DFT results

orthorhombic Gd₃Si₂O₈Br [Pnma, orthorhombic] / DFT-r2SCAN / net spin moment: 0.0 μB per atom
hexagonal TaB₂(112̄2) slab / DFT-PBEsol / surface energy: 2.1 J m-2
rhombohedral MgZr₂N [R3̄m, rhombohedral], interstitial boron atom / DFT-r2SCAN / change in total magnetic moment of the cell on adding one B atom: 0.00 μ_B
hexagonal Ca₂CuZn₂P₃ [P6₃/mmc, hexagonal] / DFT-HSE06 / Nv*K* for holes (HSE06): 2.1 / mh* in the lightest direction (HSE06): 0.24 mₑ / largest eigenvalue of the HSE06 hole effective mass tensor: 1.98 mₑ / minimum vertical separation between the two highest valence bands near the VBM (HSE06): 0.00 eV / assured hole Fermi surface complexity factor (HSE06): 2.1 / assured valence-band density of states effective mass at the HSE06 level: 0.56 mₑ
cubic ordered Ga₀.₂₅Al₀.₇₅Sb [P4̄3m, cubic], neutral gallium monovacancy, Ga-rich / r2SCAN+rVV10 / E_f: 2.9 eV
KTlZrS3 [P21/m] / HSE06 with spin-orbit coupling / calculated energy gap: 1.7 eV
orthorhombic SrZr₃O [Cmcm, orthorhombic] / DFT-r2SCAN / enthalpy of formation: -1.0 eV per atom
DyHf4N6 [C2/m], (10-1) surface / DFT-r2SCAN / work function: 2.2 eV
MgMo2O7 [P21/c] / DFT-HSE06 / net spin moment: 0.0 μB per atom
cubic CsGaO₂ [Fd3̄m, cubic], neutral oxygen monovacancy, O-rich / DFT-HSE06 / E_f: 4.2 eV
BeCdSi2P4 [I-4] / DD-RSH-CAM / calculated band gap energy Eg from DD-RSH-CAM: 2.07 eV
rhombohedral Zr₂CoAl₃ [R3̄m, rhombohedral], double counting: fixed, kelvin: 600, wavelength: 633 / r2SCAN+DMFT at 600 K with a fixed double counting, paramagnetic, from the conductivity under 0.5 eV / plasma energy from the DMFT conductivity integrated up to 0.5 eV: 4.11 eV